First-principles data

Ir2HfSi in Pnma | r²SCAN | total magnetic moment per atom: 0.0 μB per atom
MgZn2Se3 in Cc | HSE06 | total magnetic moment per atom: 0.0 μB per atom
Ca3Sb2 in Ia-3 | HSE06 | total magnetic moment per atom: 0.0 μB per atom
Na2AuAs in Cmcm | r²SCAN | total magnetic moment per atom: 0.0 μB per atom
Li3InGe in R3m | r²SCAN+rVV10 | total magnetic moment per atom: 0.0 μB per atom
α-Sb2Te3 | r²SCAN | total magnetic moment per atom: 0.0 μB per atom
rucklidgeite (PbBi2Te4) in R-3m | rev-vdW-DF2 | total magnetic moment per atom: 0.0 μB per atom
LiNbO3-type ZnTiO3 | r²SCAN | total magnetic moment per atom: 0.0 μB per atom
AgCl2 in P-1 | r²SCAN+rVV10 | total magnetic moment per atom: 0.0 μB per atom
Fe2O2(TeO3) in P21/c | r²SCAN+U | total magnetic moment per atom: 0.0 μB per atom
V3(P2O7)2 in P21/c | r²SCAN+U (remark: the magnetic order is undecided) | total magnetic moment per atom: 0.0 μB per atom
Mg2C3 in Pnnm | HSE06 | total magnetic moment per atom: 0.0 μB per atom
Li4Ta3NbO12 in R3 | r²SCAN | total magnetic moment per atom: 0.0 μB per atom
Cu2B2SeS3 in C2 | r²SCAN+rVV10 | total magnetic moment per atom: 0.0 μB per atom
monazite-type YPO4 | r²SCAN+rVV10 | total magnetic moment per atom: 0.0 μB per atom
BaGe3O4 in P-62c | HSE06 | total magnetic moment per atom: 0.0 μB per atom